First-principles data

NiIrZn (space group #107)
functional: DFT (r2SCAN)
interband ε_2 at 0.5 eV: 91
interband ε_2 at 0.75 eV: 74
interband ε_2 at 1 eV: 49
interband ε_2 at 1.25 eV: 43
interband ε_2 at 1.5 eV: 39
interband ε_2 at 2 eV: 33

AgBiTeO6 (space group #163)
functional: DFT (r2SCAN)
interband ε_2 at 0.5 eV: 2.4
interband ε_2 at 0.75 eV: 4.4
interband ε_2 at 1 eV: 3.3
interband ε_2 at 1.25 eV: 4.0
interband ε_2 at 1.5 eV: 3.8
interband ε_2 at 2 eV: 1.3

La4NiZn3 (space group #123)
functional: DFT (r2SCAN)
interband ε_2 at 0.5 eV: 60
interband ε_2 at 0.75 eV: 56
interband ε_2 at 1 eV: 31
interband ε_2 at 1.25 eV: 22
interband ε_2 at 1.5 eV: 23
interband ε_2 at 2 eV: 20

ScRh4Zn8 (space group #139)
functional: DFT (r2SCAN)
interband ε_2 at 3 eV: 12
interband ε_2 at 5 eV: 6.5

NbO2 (space group #13)
functional: DFT (r2SCAN)
interband ε_2 at 3 eV: 2.5
interband ε_2 at 5 eV: 5.8

Ir2ZnIn4 (space group R-3m)
functional: DFT (r2SCAN)
interband ε_2 at 3 eV: 10
interband ε_2 at 5 eV: 5.4

Ag5Au2Zn5 (space group C2/m)
functional: DFT (r2SCAN)
interband ε_2 at 3 eV: 9.1
interband ε_2 at 5 eV: 3.5

ordered Hf0.6Zr0.4 (space group #63)
functional: DFT (r2SCAN)
interband ε_2 at 0.5 eV: 22
interband ε_2 at 0.75 eV: 43
interband ε_2 at 1 eV: 43
interband ε_2 at 1.25 eV: 31
interband ε_2 at 1.5 eV: 32
interband ε_2 at 2 eV: 27

Y2RuZn (space group #123)
functional: DFT (r2SCAN)
interband ε_2 at 0.5 eV: 46
interband ε_2 at 0.75 eV: 27
interband ε_2 at 1 eV: 18
interband ε_2 at 1.25 eV: 20
interband ε_2 at 1.5 eV: 17
interband ε_2 at 2 eV: 14

Sr2GaSi3 (space group #69)
functional: DFT (r2SCAN)
interband ε_2 at 3 eV: 14
interband ε_2 at 5 eV: 8.1

La2Pd3Zn2 (space group C2/m)
functional: DFT (r2SCAN)
interband ε_2 at 3 eV: 13
interband ε_2 at 5 eV: 6.8

TiNiAl (space group #189)
functional: DFT (r2SCAN)
interband ε_2 at 3 eV: 18
interband ε_2 at 5 eV: 7.8